Computed values

glassy Y₂O₃, reaction Y-O + NH3 → Y-NH2 + H-O of one molecule with one Y-O bond, average of 3 typical bonds by PBE0-D3(BJ) on r2SCAN+rVV10 geometries (remark: the same calculation in r2SCAN+rVV10 missed its lab check on reaction energies; a learned potential made the glass; the search is unsure in glasses with a metal; many such bonds gave no path; at some sites the attacked bond doesn't fully break; includes a settling of the glass itself; at some sites it includes a lasting rearrangement of the glass) => product-state energy with the free molecule plus empty glass as the zero of energy (negative = more stable) 0.77 eV
bare cubic TaN(100), distorted, C atom (bonded to 3 H and Ga, and to Ta of the surface; one of 2 alike) of intact adsorbed GaMe3, coverage 0.65 per nm² by r2SCAN ΔSCF on r2SCAN+rVV10 geometries (remark: not checked against measurements; the thin slab distorts; the surface is metastable, as it has a lower form; the slab is probably too thin, so it may be 0.4 eV off) => E_B(C 1s) + Φ(adsorbate-free surface) − E_B(C 1s, C bonded to 3 H and Ga in gas-phase GaMe3) -1.49 eV, initial-state part of the C 1s shift (relative to C bonded to 3 H and Ga in gaseous GaMe3, after adding the adsorbate-free surface's work function) 0.83 eV, final-state (screening) part of the C 1s shift (relative to C bonded to 3 H and Ga in gaseous GaMe3, after adding the adsorbate-free surface's work function) -2.32 eV
substrate-free (011̄1) slab of 6 cation planes cut from hexagonal La₂O₃ (space group P-3m1), 3.9 × 3.9 × 6.1 Å cell setting, 2×1 lateral supercell, uptake of 3 NH₃ per 55 Å² of each surface by PBEsol on r2SCAN+rVV10 geometries (remark: not checked against measurements) => surface energy per unit area (mean of both faces, relative to the crystal and free NH3 at 0 K) 0.21 J/m², energy relative to bulk hexagonal (P-3m1) phase and free NH₃ at 0 K 58.5 meV per cation, reaction energy per NH₃ taken up by the bare film (negative if exothermic) -0.586 eV
reaction Al(acac)I2* → AlI2* + acac* on Al/Cu-terminated η2-CuAl(001) (axes b < c < a), acac: acetylacetonate by r2SCAN+rVV10//rev-vdW-DF2 (remark: this method puts whole depositions too far uphill) => ΔE_r (each adsorbed species calculated separately) 0.59 eV
interstitial H in amorphous In-Si oxide (In:Si = 5:1), 155-atom sample no. 3 by HISS (remark: a learned potential made the glass; the activation energy is too high, to judge by measurements on In-Ga-Zn oxides) => percolation barrier for migration, referenced to the deepest site, charge +1 1.54 eV
antipolar orthorhombic (Pbca) HfO2 with La on 6.25% of the cation sites and Ta on 6.25% of the cation sites, clamped to the polar phase's (001) plane at 0% biaxial strain, in its own lowest orientation, one quasi-random Hf28La2Ta2O64 cell by LDA (remark: not checked against measurements) => total energy difference with respect to the Pca2_1 ferroelectric film -16.6 meV per formula unit
AgScP₂Se₆ monolayer, CuInP₂S₆ structure type, P up, relaxed from a polar starting geometry by GGA-PBEsol (remark: not checked against measurements; it has no polar well) => VBM relative to the vacuum level above -5.614 eV, CB edge position vs. top vacuum level -4.062 eV
NiSi (MnP-type), (111) twin boundary, Mn on Si site, one solute per 1.14 nm² of boundary area by GGA-PBEsol (remark: not checked against measurements) => min E_seg vs. substitutional solute in bulk NiSi (E_seg < 0: segregation favored) -0.07 eV
ZrCl₄ adsorbate on NH₂/NH-terminated β-Si₃N₄(101̄0) (4.5 NH₂ nm⁻², 4.5 NH nm⁻²), not dissociated, surface concentration 0.76E14 cm-2 by r2SCAN+rVV10 (remark: not checked against measurements) => adsorbate binding energy E_b (more negative = stronger binding) -2.08 eV
InGaZnO₄ in a low-density amorphous state at 5.24 g/cm³, O atom (bonded to 2 Ga and 1 Zn; 2.79 Å from the defect) at an O vacancy with one H 2.5 Å away (charge -1; as H on metal; the missing O was bonded to 1 In and 2 Zn; the metals nearest to the vacant site are Zn at 1.2 Å, In at 1.9 Å, Zn at 2.8 Å, Ga at 3.1 Å and Ga at 3.4 Å) by HSE06 on r2SCAN geometries (remark: such values missed their lab check; a learned potential made the glass; metals trap two of the electrons, and in HSE06 such forms are almost never as stable as charge +1; the sign means little, as η is near 1) => ¹⁷O quadrupole coupling constant (C_Q) 3.84 MHz
amorphous In-Ga oxide (In:Ga = 1:5), Ga atom (bonded to 4 O; to 5 O without the defect; 3.65 Å from the defect) at interstitial H (charge -1; as a hydroxyl; nearest metals Ga at 2.4 Å, Ga at 2.6 Å, Ga at 2.7 Å, Ga at 2.7 Å and Ga at 2.8 Å) by r²SCAN (remark: such values missed their lab check; a learned potential made the glass; metals trap two of the electrons, and in HSE06 such forms are almost never as stable as charge +1) => ⁷¹Ga quadrupole coupling constant (C_Q) -18.7 MHz, quadrupolar asymmetry parameter η_Q 0.51
gaseous MoCp2, name: bis(cyclopentadienyl)molybdenum by G0W0@ωB97X-D3(BJ)//ωB97X-D3(BJ) (remark: not checked against measurements) => ionization energy of occupied level 1, counted from the highest, degenerate levels grouped 5.7 eV, ionization energy of occupied level 2, counted from the highest, degenerate levels grouped 6.5 eV, ionization energy of occupied level 3, counted from the highest, degenerate levels grouped 6.8 eV, ionization energy of occupied level 4, counted from the highest, degenerate levels grouped 7.0 eV, ionization energy of occupied level 5, counted from the highest, degenerate levels grouped 8.5 eV, ionization energy of occupied level 6, counted from the highest, degenerate levels grouped 9.6 eV
fluorinated (1̄11) facet of m-HfO₂ (θ_F = 18.3 nm⁻²), C atom (bonded to O and W; one of 6 alike) of intact adsorbed W(CO)6, adsorbate coverage of 0.76 per nm² by r2SCAN on r2SCAN+rVV10 geometries (remark: the surface is metastable, as it has a lower form; a bond of the surface opens) => net Bader charge of the carbon atom in the ground state 0.91 e, QTAIM charge of C in the presence of the core hole, including the hole's charge 0.37 e, screening electrons gained by the adsorbate with the core hole (Bader count, which overstates charge transfer) 0.05, max–min spread in initial-state C 1s chemical shifts among like atoms 0.58 eV
extra N atom at an interstitial site near the SiO₂/Si₃N₄ interface, on the amorphous SiO₂ side of interface 2 at 1.1 Å, 1 N + 1 Si neighbours in the +1 state and 3 Si in the -3 state by HSE (remark: one site in one model; includes a wider rearrangement of the stack; the defect moves or rebonds away from this site; not converged with the cell's size; this method missed its lab check) => U_eff = E(q+1) + E(q−1) − 2E(q) at q = -1 2.83 eV
homogeneous gas reaction in which CuCl oxidatively adds HBr to afford CuHBrCl by transition-state theory with Eckart tunneling on ωB97M-V//ωB97X-D3(BJ) (remark: this method missed its lab check on rates; needs a change of spin, so may be far slower; may be far slower at low pressure; a path in another spin may be far faster) => common logarithm of the high-pressure-limit reaction probability per collision at 100 °C on the triplet potential energy surface -35.3, common logarithm of the high-pressure-limit reaction probability per collision at 200 °C on the triplet potential energy surface -28.2, common logarithm of the high-pressure-limit reaction probability per collision at 300 °C on the triplet potential energy surface -23.6, common logarithm of the high-pressure-limit reaction probability per collision at 400 °C on the triplet potential energy surface -20.3
dimer-reconstructed Si(100)-(2×1) surface with each dimer atom capped by one H, etch step (*Si)2(*SiH)SiH + H2O(g) + H2O(g) → (*Si)2SiH(OH) + *SiH2 + H2O(g) (H2O breaking the Si-Si dimer bond, with a second H2O as the proton's relay), simulation cell with a 1.18 nm² cross-section parallel to the surface by rev-vdW-DF2//r2SCAN+rVV10 (remark: not checked against measurements) => total adsorption energy of both molecules before reaction, negative if bound -0.56 eV